Q: What does r2SCAN give for the point defect Cl(F) in potassium copper fluoride (space group Pm-3m) (dopant: Cl, 16.7%)?
A: The avg. dopant–NN distance (2 neighbors) is 2.256 angstrom and the change in cell volume per atom is 11.82 %.

Task: estimate the r2SCAN result for Yb substituting for Lu in LuBi2O4I (space group P4/mmm) (1 in 4).
Answer: lattice parameter a 3.870 angstrom, cell length c 10.07 angstrom, avg. dopant–NN distance (8 neighbors) 2.412 angstrom and change in cell volume per atom 3.405 %

Q: What does r2SCAN+SOC give for the (001) surface plane of Ta3Au2 (space group I4/mmm) (thickness t = 15.2 Å)?
A: The calculated band gap is 0.00 eV.

Task: estimate the HSE06 result for Sr4CaS5 (space group I4/mmm).
Answer: calculated band gap 3.44 eV

Q: What does PBEsol give for the point defect Sb(Pb) in Na2PbI4 (space group Cmmm) (1 of 4 replaced) (remark: doubtful)?
A: The net spin magnetization integrated over the cell is 0.333 μB and the maximum spin magnetic moment on a single atom is 0.154 μB.

Q: What does OFR2 give for the neutral point defect Xe(i) in Sr2CaIr (space group Pnma) (32-atom supercell, elemental reference states) (remark: doubtful: it includes the strain energy of another functional's geometry)?
A: The energy of formation is 3.00 eV.

Task: estimate the PBEsol result for the (10-11) surface plane of FeCo2Ni2 (space group R-3m) (thickness t = 6.4 Å).
Answer: mean NN distance 2.387 angstrom, film thickness (nucleus to nucleus) 5.677 angstrom and minimum atomic pair distance r_min 2.353 angstrom

Task: estimate the PBEsol result for Zr5NbPt2 (space group P-4m2).
Answer: E_form -0.57 eV/atom

Task: estimate the r2SCAN result for the (100) surface of Sc2SnO2 (space group I4/mmm) (3.6 Å film).
Answer: electronic DOS in a window of about ±0.2 eV centered on the Fermi energy 0.632 states/eV per atom

Q: What does r2SCAN give for the neutral point defect Mo(Nb) (8-fold site) in Nb2MoRu4Ag (space group P4/mmm) (32 atoms per supercell)?
A: The electronic DOS in a window of about ±0.4 eV centered on the Fermi energy is 0.691 states/eV per atom.

Task: estimate the PBEsol result for the neutral point defect V(Ni) in Hf2NiAl3 (space group P63/mmc) (36-atom supercell, elemental reference states).
Answer: energy of formation 2.73 eV

In experiments on Ag (Fm-3m), the work function is 4.7 eV (clean surface).
Task: estimate the PBEsol result for the (10-11) surface plane of 4H-silver (space group P63/mmc) (thickness t = 9.0 Å).
Answer: work function 4.51 eV

Task: estimate the PBEsol result for LaScPt2Ge2 (space group P-3m1).
Answer: lattice parameter a 4.363 angstrom, cell length c 7.046 angstrom, density 10.28 g/cm3, mean NN distance 2.698 angstrom and minimum atomic pair distance r_min 2.522 angstrom

Task: estimate the PBEsol result for a sheet of TaGaOCl4 (space group C2) (1 layer) (remark: doubtful: it includes the strain energy of another functional's geometry).
Answer: E_form -1.58 eV/atom

Q: What does PET-MAD-S 1.6 (machine-learned potential) give for KAsF6 (space group C2/m)?
A: The frequency of the lowest Γ-point optical mode (negative values denote imaginary frequencies) is -28.57 cm⁻¹.

Q: What does r2SCAN give for Ag3TeSeS2F (space group Cm)?
A: The lowest photon energy hν with α ≥ 10 μm⁻¹ is 1.866 eV, the spectral reflectance at 589 nm is 29.41 %, the index of refraction n for 589 nm light is 3.136, the extinction coefficient κ (λ = 589 nm) is 0.813, the index of refraction n for 193 nm light is 2.036 and the extinction coefficient κ (λ = 193 nm) is 1.182.